First-principles data

Ge₈SiC₇ (No. 156) (at a pressure of 2 GPa) was studied in LAK, where its near-Fermi-level density of states (DOS, window half-width ≈ 0.4 eV) equals 0.221 states/eV per atom.
Within r2SCAN meta-GGA, AlTeS (No. 14) is found to have a volume per atom of 23.3 A^3/atom.